Simulation summary

DFT-r2SCAN run on Li2B6O9F2 in Cc, (11-1) slab finished: surface energy σ = 0.57 J/m^2